Simulation summary

Q: What does PBE give for MgTe (F-43m)?
A: The Hill-averaged Poisson ratio is 0.337, the longitudinal wave velocity of the polycrystalline aggregate is 3.728 km/s, the polycrystalline shear wave velocity is 1.849 km/s and the θD from the mean sound velocity is 189.9 K.

Q: What does PBE+D3(BJ) give for monoclinic Ta3MoS5Se3 (Cm)?
A: The ρ is 7.379 g/cm³, the nearest-neighbor distance averaged over all atoms is 2.475 Å, the unit-cell edge length a is 25.11 Å, the unit-cell parameter b is 3.317 Å, the unit-cell edge length c is 5.744 Å and the β (conventional cell) is 102.9 degrees.

Task: estimate the PBE result for monoclinic Pt2PdNiSi4 (Pm) (at 12 GPa).
Answer: longest Pt–neighbour distance in the first coordination sphere 2.829 Å and volume change -5.987 %

Task: estimate the HSE06 result for BaSrZr2O6 (Amm2) (+1.2% uniaxial strain along [001]).
Answer: calculated min. direct gap 5.127 eV